{"formula": "amorphous HfO2 slab terminated by 6.7 F per nm²", "case": "HfCl4 adsorbed on a full inhibitor layer of aniline (bound by aniline → aniline*; 3.3 per nm²), A = 1.19 nm² per cell", "xc": "transition-state theory on HSE06-D3(BJ)//r²SCAN+rVV10", "remark": "not checked against measurements; one patch of a glass that a learned potential made; the slab has a lower form; with estimated vibrations", "Arrhenius activation energy of molecular desorption at 250 °C [eV]": 0.57, "log10 of the molecular desorption rate constant in s⁻¹ at 150 °C": 9.7, "log10 of the molecular desorption rate constant in s⁻¹ at 250 °C": 11.0, "log10 of the molecular desorption rate constant in s⁻¹ at 350 °C": 11.9}
{"formula": "clean TiN (100) facet", "case": "MoCl5 adsorbed on a full inhibitor layer of butylsilane (bound by SiH3(nBu) → SiC4H11* + ½ H2; 5.6 per nm²), less one molecule per cell,, A = 1.78 nm² per cell", "xc": "transition-state theory on rev-vdW-DF2//r²SCAN+rVV10", "remark": "not checked against measurements; the adsorbed precursor is ionized, so this holds only at about one per cell; with estimated vibrations", "Arrhenius activation energy of molecular desorption at 400 °C [eV]": 0.77, "log10 of the molecular desorption rate constant in s⁻¹ at 250 °C": 9.4, "log10 of the molecular desorption rate constant in s⁻¹ at 400 °C": 11.1, "log10 of the molecular desorption rate constant in s⁻¹ at 550 °C": 12.1}
{"formula": "bare Ru(0001)", "case": "HfCl4 adsorbed on a full inhibitor layer of benzenethiol (bound by PhSH → C6H5S* + ½ H2; 1.9 per nm²), less one molecule per cell,, 1.57 nm² cell", "xc": "transition-state theory on r²SCAN+rVV10", "remark": "not checked against measurements; with estimated vibrations", "Arrhenius activation energy of molecular desorption at 250 °C [eV]": 2.91, "log10 of the prefactor of molecular desorption in s⁻¹ at 250 °C": 17.6, "log10 of the molecular desorption rate constant in s⁻¹ at 150 °C": -17.1, "log10 of the molecular desorption rate constant in s⁻¹ at 250 °C": -10.4, "log10 of the molecular desorption rate constant in s⁻¹ at 350 °C": -5.9}